Ca2Pd5Zn5 (space group Pmmm); r2SCAN; D(E$_{F}$) 0.30 per eV per atom
MoCo3Al2 (space group P4/mmm); r2SCAN; unscreened Drude plasma frequency ħω_p 4.12 eV; lowest bare plasma energy over all polarisations 3.17 eV; lowest bulk plasmon energy 20.91 eV; solar absorptance at zero transmittance 44 %; visible transmittance T$_{vis}$ at a film thickness of 10 nm 22 %; hyperbolic window width 0.00 eV